Simulation summary

crystal	symmetry	theory	computed widest gap near the Fermi level [eV]	computed gap between filled and empty levels [eV]
lithium cadmium borate (LiCdBO3)	P-6	HSE06	3.880	3.880